[LDA] Cu3 Ti5 (P4/mmm, no. 123), Mg_Ti defect (site 2 of 3), 1/20 substitution (remark: doubtful: it includes the strain energy of another functional's geometry): substitution energy = 0.86 eV
[HSE] Ag1 Ti2 (I4/mmm, no. 139), Sb_Ti defect, 1/18 substitution: substitution energy = -0.39 eV
[MACE-MPA-0 (machine-learned potential)] Hf5 Ir6 Mg1 (C2/m, no. 12), Fe_Ir defect (next to 6 Hf, 4 Ir and 2 Mg), 1/12 substitution: substitution energy = 1.19 eV
[r2SCAN+rVV10] Cd3PCl3 (Pm), N substituting for P, 1 in 4: substitution energy = 1.05 eV
[r²SCAN] Ruddlesden–Popper Ca3Mn2O7 (Cmc2_1, no. 36), F_O defect (site 3 of 4), 1/28 substitution (remark: not the ground state): substitution energy = -1.34 eV
[HSE] Al3 Pt2 (P-3m1, no. 164), Ta_Al defect (6-fold site), 1/18 substitution: substitution energy = 2.36 eV
[PET-OMat-S (machine-learned potential)] Al3 Pt4 Si1 Sr2 (C222, no. 21), Pb_Al defect (4-fold site), 1/9 substitution: substitution energy = 1.72 eV
[BEEF-vdW] L12 PtNi3 (Pm-3m), Ta substituting for Ni, 1 in 24 (remark: doubtful: it includes the strain energy of another functional's geometry): substitution energy = -1.55 eV